First-principles data

RPBE on r²SCAN+rVV10 geometries run on single Ru adatom on free-standing pristine monolayer 1H-WSe2 under 2% biaxial tensile strain (remark: not checked against measurements) finished: energy barrier for passing through the monolayer from its lowest-energy site = 1.03 eV
RPBE on r²SCAN+rVV10 geometries run on single Pt atom on Se-deficient freestanding monolayer InSe, one Se atom removed from the top surface (remark: not checked against measurements) finished: energy barrier for passing through the monolayer from its lowest-energy site = 3.08 eV
rev-vdW-DF2 on r²SCAN+rVV10 geometries run on individual Mo atom on a free-standing 1H-WSe2 membrane with a defect cut from its upper face by removing one W and three Se atoms bonded to it (remark: not checked against measurements; leaving the opening costs more) finished: energy barrier for passing through the monolayer from its lowest-energy site = 1.37 eV
r²SCAN+rVV10 run on single Ti atom on S-deficient freestanding monolayer GaS, one S atom removed from the top surface (remark: not checked against measurements; leaving the opening costs more; a lower state that displaces an atom of the sheet isn't counted) finished: energy barrier for passing through the monolayer from its lowest-energy site = 2.00 eV
RPBE on r²SCAN+rVV10 geometries run on one Re atom on free-standing pristine monolayer 1H-MoSe2 (remark: not checked against measurements) finished: energy barrier for passing through the monolayer from its lowest-energy site = 0.90 eV
rev-vdW-DF2 on r²SCAN+rVV10 geometries run on one Ta atom on defect-free freestanding single-layer 1H-WSe2 (remark: not checked against measurements; the highest hop lies on one face, not in the crossing; assumes that the spin changes freely; a lower state that displaces an atom of the sheet isn't counted) finished: energy barrier for passing through the monolayer from its lowest-energy site = 1.25 eV
r²SCAN+rVV10 run on one Co atom on free-standing monolayer GaS with one S vacancy in the upper face (remark: not checked against measurements; leaving the opening costs more) finished: energy barrier for passing through the monolayer from its lowest-energy site = 3.13 eV
RPBE on r²SCAN+rVV10 geometries run on one Sb atom on a free-standing 1H-MoSe2 sheet with an isolated Mo vacancy (remark: not checked against measurements; the top is a crossing of two electronic states; assumes that the spin changes freely; leaving the opening costs more) finished: energy barrier for passing through the monolayer from its lowest-energy site = 2.28 eV
rev-vdW-DF2 on r²SCAN+rVV10 geometries run on one Al atom on free-standing monolayer GaSe with one Se vacancy in the upper face (remark: not checked against measurements; may not be converged; a lower state that displaces an atom of the sheet isn't counted) finished: energy barrier for passing through the monolayer from its lowest-energy site = 1.72 eV
RPBE on r²SCAN+rVV10 geometries run on one Y atom on free-standing pristine monolayer 1H-MoTe2 (remark: not checked against measurements; assumes that the spin changes freely) finished: energy barrier for passing through the monolayer from its lowest-energy site = 2.08 eV
rev-vdW-DF2 on r²SCAN+rVV10 geometries run on one Ni atom on free-standing monolayer 1H-MoTe2 with one Mo vacancy (remark: not checked against measurements; assumes that the spin changes freely) finished: energy barrier for passing through the monolayer from its lowest-energy site = 0.16 eV
r²SCAN+rVV10 run on one Zr atom on free-standing pristine monolayer 1T-PtS2 (remark: not checked against measurements) finished: energy barrier for passing through the monolayer from its lowest-energy site = 2.95 eV
r²SCAN+rVV10 run on one Ru atom on free-standing pristine monolayer 1H-MoS2, at 6% biaxial tension (remark: not checked against measurements; may not be converged; assumes that the spin changes freely) finished: energy barrier for passing through the monolayer from its lowest-energy site = 1.39 eV
r²SCAN+rVV10 run on Re (single atom) / free-standing pristine 1L 1T-TiS2 (remark: not checked against measurements) finished: energy barrier for passing through the monolayer from its lowest-energy site = 1.83 eV